Computed values

[r2SCAN] trigonal Y3Ga5GeO14 (#150), non-spin-polarized: density = 5.51 g/cm³, cohesive energy = 5.65 eV/atom
[r2SCAN] orthorhombic NaSr2Ir6B6 (#70): density = 10.48 g/cm³, energy above competing phases = -12 meV/atom, cohesive energy = 6.27 eV/atom, states at Fermi level = 0.18 per eV per atom
[r2SCAN+rVV10] monoclinic CdS (#12): density = 4.36 g/cm³, energy above competing phases = 73 meV/atom, cohesive energy = 2.92 eV/atom; vs expt.: CdS (P63mc): cohesive energy = 132 kcal/mol; CdS (greenockite, hexagonal, P63mc): density = 4.82 g/cm³
[r2SCANh] triclinic Ag8CuMg15Ga7TiS32 (#1): density = 3.36 g/cm³
[r2SCAN] monoclinic BeGe20Si10N40 (#6): density = 4.68 g/cm³, energy above competing phases = 48 meV/atom, cohesive energy = 5.02 eV/atom
[r2SCAN] cubic PtGaAl (#216): density = 9.38 g/cm³, cohesive energy = 4.84 eV/atom, states at Fermi level = 0.364 per eV per atom
[r2SCAN+rVV10] Cs10LiBiCu4Nb4Te20 (C2): density = 5.17 g/cm³, energy above competing phases = 35 meV/atom, cohesive energy = 3.44 eV/atom
[r2SCAN] trirutile MgTa2O6: density = 7.82 g/cm³, energy above competing phases = -43 meV/atom, cohesive energy = 6.96 eV/atom
[r2SCAN] monoclinic LiZn5Ti12O30 (#8): density = 4.20 g/cm³, energy above competing phases = 56 meV/atom, states at Fermi level = 0.18 per eV per atom
[r2SCAN+rVV10] tetragonal B5AsP4 (#82): density = 3.50 g/cm³, energy above competing phases = 6 meV/atom, cohesive energy = 5.29 eV/atom
[r2SCAN] orthorhombic LiCu3SiTe4 (#62): density = 5.51 g/cm³, cohesive energy = 3.22 eV/atom
[r2SCAN] monoclinic La3Ta3N8 (#14): density = 9.03 g/cm³, cohesive energy = 6.87 eV/atom
[r2SCAN] tetragonal ThSiC2 (#122): density = 8.42 g/cm³, energy above competing phases = 290 meV/atom, cohesive energy = 6.59 eV/atom
[r2SCAN] orthorhombic RuAl3Ge2 (#60): density = 5.56 g/cm³, energy above competing phases = 70 meV/atom, cohesive energy = 4.47 eV/atom, states at Fermi level = 0.23 per eV per atom
[r2SCAN] triclinic K4ZnO3 (#2): density = 2.93 g/cm³, energy above competing phases = -7 meV/atom, cohesive energy = 3.06 eV/atom
[r2SCAN] hexagonal Ta2CN (#194): density = 14.75 g/cm³, energy above competing phases = 68 meV/atom, cohesive energy = 8.03 eV/atom, states at Fermi level = 0.39 per eV per atom